Simulation summary

formula; case; theory; remark; result
BCl3 adsorbed on diamond(100)-(2×1), with one H on each dimer atom; coverage 0.99 per nm², intact; r2SCAN+rVV10; -; "Bader charge on the adsorbate (net, positive for electron loss) -0.01 e; ΔE_vac on adsorption 0.01 eV"
aniline adsorbed on fluorinated bixbyite Y2O3(111), with 3.1 bridging F per nm²; coverage 0.52 per nm², intact; r2SCAN+rVV10; -; "Bader charge on the adsorbate (net, positive for electron loss) 0.04 e; ΔE_vac on adsorption -0.25 eV"
EtOH adsorbed on bare θ-TaN(0001), ending in Ta; coverage 1.12 per nm², intact; r2SCAN+rVV10; "the surface is metastable, as it has a lower form; at best metastable, as a reacted form is lower in r2SCAN+rVV10"; "Bader charge on the adsorbate (net, positive for electron loss) -0.03 e; adsorption-induced work function change -1.30 eV"
CF3C(O)2CHC(O)CF(O)O/Cu(111); -; rev-vdW-DF2; -; "Bader charge on the adsorbate (net) -2.80 e; ΔWF on adsorption, 1.41 nm² per adsorbate 0.99 eV; wavenumber of the stiffest harmonic adsorbate mode 3060 1/cm"
CH2CCCHCHC/Ir(211); -; rev-vdW-DF2; -; "Bader charge on the adsorbate (net) -0.78 e; ΔWF on adsorption, 1.09 nm² per adsorbate -0.57 eV; wavenumber of the stiffest harmonic adsorbate mode 3082 1/cm"
CH2C(C)O adsorbed on Rh(211); -; rev-vdW-DF2; -; "Bader charge on the adsorbate (net) -0.68 e; ΔWF on adsorption, 1.07 nm² per adsorbate -0.01 eV; wavenumber of the stiffest harmonic adsorbate mode 3094 1/cm"
Si(CH3)(OC(CH3)(CHC(CH3)(O))) adsorbed on the Co(0001) surface; -; rev-vdW-DF2; -; "Bader charge on the adsorbate (net) -0.49 e; ΔWF on adsorption, 0.85 nm² per adsorbate -0.95 eV; wavenumber of the stiffest harmonic adsorbate mode 3088 1/cm"
SiH3(NMe2) adsorbed on bare α-MoO3(010); coverage 0.77 per nm², intact; r2SCAN+rVV10; "the gap nearly closes, so it's sensitive to the cell and method; at best metastable, as a reacted form is lower in r2SCAN+rVV10"; "Bader charge on the adsorbate (net, positive for electron loss) 0.33 e; ΔE_vac on adsorption -0.98 eV; absolute value of the Hirshfeld magnetic moment on the adsorbate 0.29 μB"
SiMe3(OMe) adsorbed on β-Si3N4(0001) with 6.0 NH2 and 6.0 NH per nm²; coverage 0.67 per nm², intact; r2SCAN+rVV10; -; "Bader charge on the adsorbate (net, positive for electron loss) 0.00 e; ΔE_vac on adsorption -0.22 eV"
COS adsorbed on the clean anatase TiO2(101) surface; coverage 0.86 per nm², intact; r2SCAN+rVV10; -; "Bader charge on the adsorbate (net, positive for electron loss) 0.01 e; ΔE_vac on adsorption -0.43 eV"
atomic Cl adsorbed on 4H-SiC(0001), with one OH on each top Si atom; coverage 1.02 per nm²; r2SCAN+rVV10; "a self-trapped state could be lower; the gap nearly closes, so it's sensitive to the cell and method; an idealized termination"; "Bader charge on the adsorbate (net, positive for electron loss) -0.70 e; ΔE_vac on adsorption 1.74 eV; absolute value of the Hirshfeld magnetic moment on the adsorbate 0.00 μB"
Si(100)-(2×1) with one F on each dimer atom and adsorbed SiH3(NiPr2); coverage 0.85 per nm², intact; r2SCAN+rVV10; at best metastable, as a reacted form is lower in r2SCAN+rVV10; "Bader charge on the adsorbate (net, positive for electron loss) 0.10 e; ΔE_vac on adsorption -0.65 eV"
CHF3/W(110), clean surface; coverage 0.88 per nm², intact; r2SCAN+rVV10; -; "Bader charge on the adsorbate (net, positive for electron loss) -0.06 e; adsorption-induced work function change -0.13 eV"
atomic Cl adsorbed on hydroxylated wurtzite ZnO(10-10), with 3.0 terminal OH, 3.0 bridging OH and 3.0 H2O per nm²; coverage 0.75 per nm²; r2SCAN+rVV10; -; "Bader charge on the adsorbate (net, positive for electron loss) -0.47 e; ΔE_vac on adsorption 0.29 eV; absolute value of the Hirshfeld magnetic moment on the adsorbate 0.39 μB"
H2O on hydroxylated α-Al2O3 (1-102) with 4.1 on-top OH and 4.1 bridging OH groups per nm²; coverage 0.82 per nm², intact; r2SCAN+rVV10; -; "Bader charge on the adsorbate (net, positive for electron loss) -0.06 e; ΔE_vac on adsorption -0.24 eV"
CHCHCHC adsorbed on Al-terminated RuAl(100); -; rev-vdW-DF2; -; "Bader charge on the adsorbate (net) -2.17 e; ΔWF on adsorption, 1.07 nm² per adsorbate 0.35 eV; wavenumber of the stiffest harmonic adsorbate mode 3002 1/cm"
ethyl thiol on an unpassivated nickel (111) surface; coverage 1.20 per nm², intact; r2SCAN+rVV10; at best metastable, as a reacted form is lower in r2SCAN+rVV10; "Bader charge on the adsorbate (net, positive for electron loss) 0.00 e; adsorption-induced work function change -1.31 eV; absolute value of the Hirshfeld magnetic moment on the adsorbate 0.03 μB"
Ru(cyclo[CCHCHCHCHCH]) on the Ru(0001) surface; -; rev-vdW-DF2; -; "Bader charge on the adsorbate (net) -0.43 e; ΔWF on adsorption, 1.02 nm² per adsorbate -1.03 eV; wavenumber of the stiffest harmonic adsorbate mode 3063 1/cm"
Mo(CH2CHCH2)(CO)2 adsorbed on Mo(111); -; rev-vdW-DF2; -; "Bader charge on the adsorbate (net) -2.34 e; ΔWF on adsorption, 1.2 nm² per adsorbate -0.10 eV; wavenumber of the stiffest harmonic adsorbate mode 3054 1/cm"
Rh(cyclo[CCHCHCHCH]) adsorbed on Al/Rh-terminated RhAl(110); -; rev-vdW-DF2; -; "Bader charge on the adsorbate (net) -0.95 e; ΔWF on adsorption, 1.01 nm² per adsorbate -0.73 eV; wavenumber of the stiffest harmonic adsorbate mode 3149 1/cm"
CHCN on N/Ti-terminated TiN(100); -; rev-vdW-DF2; -; "Bader charge on the adsorbate (net) -1.00 e; ΔWF on adsorption, 1.07 nm² per adsorbate 0.70 eV; wavenumber of the stiffest harmonic adsorbate mode 3128 1/cm"
AlH3Br on Al/Sc-terminated Al3Sc(111); -; rev-vdW-DF2; some starts fell apart, so it may be short-lived; "Bader charge on the adsorbate (net) -0.94 e; ΔWF on adsorption, 1.16 nm² per adsorbate 0.44 eV; wavenumber of the stiffest harmonic adsorbate mode 1902 1/cm"
SiMe3Cl adsorbed on bare Al(111); coverage 0.91 per nm², intact; r2SCAN+rVV10; some Bader basins are ill defined; Bader charge on the adsorbate (net, positive for electron loss) -0.06 e
star-C4 adsorbed on Co/Si-terminated CoSi(100); star-C4: three bare carbon atoms around a fourth; rev-vdW-DF2; -; "Bader charge on the adsorbate (net) -3.42 e; ΔWF on adsorption, 1.17 nm² per adsorbate 0.16 eV; wavenumber of the stiffest harmonic adsorbate mode 1143 1/cm"
SiHCH3 adsorbate on Mo5Si3(110), Si-terminated; -; rev-vdW-DF2; some starts fell apart, so it may be short-lived; "Bader charge on the adsorbate (net) -0.06 e; ΔWF on adsorption, 1.01 nm² per adsorbate -0.57 eV; wavenumber of the stiffest harmonic adsorbate mode 3032 1/cm"
Pt(MeCp)Me3 adsorbed on bare Si0.5Ge0.5(100), with buckled dimers (p(2×2)); coverage 0.82 per nm², intact; r2SCAN+rVV10; "partly dissociated, with a bond stretched by over 18%; one random arrangement of the alloy; at best metastable, as a reacted form is lower in r2SCAN+rVV10"; "Bader charge on the adsorbate (net, positive for electron loss) -0.53 e; ΔE_vac on adsorption -0.74 eV"
NH adsorbed on bare monoclinic ZrO2(-111); coverage 0.75 per nm², intact; r2SCAN+rVV10; -; "Bader charge on the adsorbate (net, positive for electron loss) -0.39 e; ΔE_vac on adsorption -0.25 eV; absolute value of the Hirshfeld magnetic moment on the adsorbate 0.00 μB"
NH bound to the Si-terminated (210) face of TiSi (unit cell with b < c < a); -; rev-vdW-DF2; -; "Bader charge on the adsorbate (net) -1.32 e; ΔWF on adsorption, 0.97 nm² per adsorbate -0.29 eV; wavenumber of the stiffest harmonic adsorbate mode 3403 1/cm"
SiH(NMe2)3 adsorbed on hydroxylated monoclinic HfO2(-111), with 2.3 terminal OH, 2.3 bridging OH and 2.3 H2O per nm²; coverage 0.76 per nm², intact; r2SCAN+rVV10; -; "Bader charge on the adsorbate (net, positive for electron loss) 0.08 e; ΔE_vac on adsorption -0.56 eV"
Zr(NMe2)4 adsorbed on a free monolayer of MoS2; coverage 0.72 per nm², intact; r2SCAN+rVV10; -; "Bader charge on the adsorbate (net, positive for electron loss) 0.12 e; ΔE_vac on adsorption -0.34 eV"
Ti(C2H5)Br3 adsorbate on Al3Ti(110), Al-terminated; -; rev-vdW-DF2; -; "Bader charge on the adsorbate (net) -1.62 e; ΔWF on adsorption, 1.4 nm² per adsorbate 0.07 eV; wavenumber of the stiffest harmonic adsorbate mode 3000 1/cm"
CH3CCH3 adsorbed on Si/Ti-terminated C54-TiSi2(131) (axes a < b < c); -; rev-vdW-DF2; -; "Bader charge on the adsorbate (net) -1.13 e; ΔWF on adsorption, 1.11 nm² per adsorbate -0.53 eV; wavenumber of the stiffest harmonic adsorbate mode 2966 1/cm"